{"compound": "Cu8BaSi4", "space_group": "I4/mcm", "method": "r2SCAN", "elastic shear modulus [GPa]": 76, "elastic modulus [GPa]": 189}